Calculated properties

We ran DFT (r2SCAN) on ordered Ga0.2Al0.8N (#4) and found that its density ρ is 3.88 g/cc, its energy relative to the most stable decomposition products is 2 meV/atom and its cohesive energy is 5.55 eV per atom.